Calculated properties

1. metal-ferroelectric-metal stack of (001)-oriented Pca2_1 Hf0.5Zr0.5O2 and Si-terminated CoSi2(001) at zero bias, 8 cation planes thick, ordered alloy, fluorite-type CoSi2 strained to fit the film, abrupt single-domain model, polarization counted from cubic fluorite, with 1/2 N added for each outermost cation at its top interface, polarized away from the top interface, planes counted from the interface that the polarization points away from: r2SCAN+rVV10 (remark: not checked against measurements; the electrode is strained by up to 5.1%) average cation charge from Bader analysis in cation layer 1 2.63 e, average cation charge from Bader analysis in cation layer 2 2.67 e, average cation charge from Bader analysis in cation layer 3 2.67 e, average cation charge from Bader analysis in cation layer 4 2.67 e, average cation charge from Bader analysis in cation layer 5 2.67 e, average cation charge from Bader analysis in cation layer 6 2.67 e
2. polar Pca2_1 HfO2(001) slab between the Ti faces of two TiN(111) electrodes shorted together, 8 cation planes thick, rock-salt TiN strained to fit the film, abrupt single-domain model, polarization counted from cubic fluorite, with 1 O added for each outermost cation at its top interface, polarized toward the top interface, planes counted from the interface that the polarization points away from: r2SCAN+rVV10 (remark: not checked against measurements) average cation charge from Bader analysis in cation layer 1 2.16 e, average cation charge from Bader analysis in cation layer 2 2.65 e, average cation charge from Bader analysis in cation layer 3 2.65 e, average cation charge from Bader analysis in cation layer 4 2.66 e, average cation charge from Bader analysis in cation layer 5 2.66 e, average cation charge from Bader analysis in cation layer 6 2.65 e
3. a shorted capacitor of tetragonal (P4mm) PbZr0.5Ti0.5O3 (001) between V(001) electrodes, 16 cation planes thick, ending in (Zr,Ti)O2 below and PbO above, ordered alloy, bcc V strained to fit the film, single domain, polarized away from the top interface, planes counted from the interface that the polarization points away from: r2SCAN+rVV10 (remark: not checked against measurements; the electrode is strained by up to 5.3%; an interface reacted) average cation charge from Bader analysis in cation layer 1 0.34 e, average cation charge from Bader analysis in cation layer 2 2.40 e, average cation charge from Bader analysis in cation layer 3 1.40 e, average cation charge from Bader analysis in cation layer 4 2.46 e, average cation charge from Bader analysis in cation layer 5 1.40 e, average cation charge from Bader analysis in cation layer 6 2.46 e